DFT results

HSE06 predicts that a (001)-oriented surface of tetragonal Pd2Te (space group I4/mmm) (16.5 Å thick) has a theoretical E_gap of 0.00 eV.